Simulation summary

At the transition-state theory on r2SCAN+rVV10 level, the reaction MoCl5 → MoCl4* + Cl* at a full inhibitor layer of butyltrihydroxysilane (bound by Si(nBu)(OH)3 → SiC4H11O3* + ½ H2; 5.2 per nm²), less one molecule per cell, on bare Mo(110) (1.54 nm² cell, gas at 10 Pa) (remark: not checked against measurements; each molecule is taken to wait as the bound ion; from a constrained structure, not a true saddle; the adsorbed precursor is ionized, so this holds only at about one per cell; the product can fall back, so it assumes a further step that takes 1 s; the reference layer relaxed to a lower form; the top is only an upper limit; the top may be a constrained point on the way into the layer; with estimated vibrations) shows a log10 of net reaction events per site per second at 250 °C, disregarding competing reactions of -1.2, a log10 of net reaction events per site per second at 400 °C, disregarding competing reactions of -1.2 and a log10 of net reaction events per site per second at 550 °C, disregarding competing reactions of -2.4. According to rev-vdW-DF2//r2SCAN+rVV10, the reaction O-H* + Ru(EtCp)2 → O-Ru(EtCp)* + EtCpH (Ru(EtCp)2 = bis(ethylcyclopentadienyl)ruthenium) at a full inhibitor layer of bis(dimethylamino)dimethylsilane (bound by SiMe2(NMe2)2 + H* → SiC4H12N* + C2H7N; 1.9 per nm²) on disordered RuO2 adlayer on Ru(0001) with surface OH coverage of 3.8 per nm² (model of native RuOx on Ru) (1.57 nm² cell) (remark: not checked against measurements; a spectator ligand has slipped on or left its metal; its electronic state is in doubt; one patch of a glass that a learned potential made) has an ETS relative to the separated reactants of 2.04 eV, an ETS − EIS, with the adsorbed state as initial state (IS) of 2.72 eV, a transition-state destabilization by the inhibitor (positive if raised), inhibited minus uninhibited surface at their respective best sites of 1.59 eV and a reaction energy from the separated reactants to the adsorbed products of 2.17 eV. According to r2SCAN+rVV10, triisobutylaluminium adsorbed on a full inhibitor layer of aniline (bound by aniline → C6H6N* + ½ H2; 5.4 per nm²), less one molecule per cell, on pristine Cu(111) (1.48 nm² cell) (remark: not checked against measurements) has a molecular adsorption energy, E(surface + molecule) − E(surface) − E(molecule) of -0.66 eV. According to r2SCAN+rVV10, the reaction MoF5* + H2 → MoHF4* + HF on TiN(111) whose next N layer is entirely O, with one O in three carrying H, and with the surface product of O-H* + MoF6 → O-MoF5* + HF (0.93 nm² cell) has a dTS(H–F) of the bond formed in the reaction of 1.15 angstrom, a dTS(Mo–H) of the bond formed in the reaction of 1.83 angstrom, an interatomic H–H distance at the TS for a bond that breaks of 1.00 angstrom, a dTS(Mo–F) of the bond cleaved in the reaction of 2.14 angstrom, a lower bound on ν_imag of the transition state of 635 cm-1 and a ZPE(TS) − ZPE(separated reactants) of 0.13 eV. At the r2SCAN+rVV10 level, the reaction O-[C3H9Si]* + MoO2Cl2 → O-MoOCl2(O[C3H9Si])* at a full inhibitor layer of (dimethylamino)trimethylsilane (bound by SiMe3(NMe2) + H* → SiC3H9* + C2H7N; 2.8 per nm²), less one molecule per cell, on (0001) facet of wurtzite-type ZnO bearing 5.6 bridging hydroxyl (OH) groups per square nanometer (1.44 nm² cell) (remark: not checked against measurements; other bonds change too; the polar slab has an unscreened field) shows a reaction energy from the separated reactants to the adsorbed products of -1.82 eV. At the transition-state theory on r2SCAN+rVV10 level, the reaction RuO4 → RuO3* + O* at a full inhibitor layer of butanoic acid (bound by nPrCOOH → C4H7O2* + ½ H2; 6.3 per nm²), less one molecule per cell, on bare Ru(0001) (1.57 nm² cell, gas at 10 Pa) (remark: not checked against measurements; from a constrained structure, not a true saddle; the inhibitors move aside, over an unknown barrier; the rate leaves out the wait in a deeper state, so may be far too fast; the top may be a constrained point on the way into the layer; with estimated vibrations) shows a base-10 logarithm of the reverse rate coefficient in s⁻¹ at 250 °C of -33.7 and a log10 of the reaction probability per surface collision at 250 °C of -0.5. According to transition-state theory on r2SCAN+rVV10, tetrakis(dimethylamido)hafnium adsorbed on a full inhibitor layer of pyridine (bound by pyridine → C5H4N* + H*; 2.0 per nm²) on amorphous MoO3 with 4.1 OH per nm² (a model of molybdenum's native oxide) (1.46 nm² cell, gas at 10 Pa) (remark: not checked against measurements; one patch of a glass that a learned potential made; with estimated vibrations) has a log10(θ) at adsorption-desorption equilibrium for the intact molecule, 250 °C, reactions ignored of -6.0. According to transition-state theory on r2SCAN+rVV10, HfCl4 adsorbed on a full inhibitor layer of butylphosphonic acid (bound by BuPO3H2 → PC4H10O3* + ½ H2; 4.8 per nm²) on bare Pt(111) (1.67 nm² cell, gas at 10 Pa) (remark: not checked against measurements; with estimated vibrations) has a log10(θ) at adsorption-desorption equilibrium for the intact molecule, 250 °C, reactions ignored of -4.3.